Simulation summary

Q: What does PBEsol+D3(BJ) give for S_P in gallium(III) phosphide (GaP) (1 out of 16) (remark: doubtful: it includes the strain energy of another functional's geometry)?
A: The substitution energy is 0.4 eV.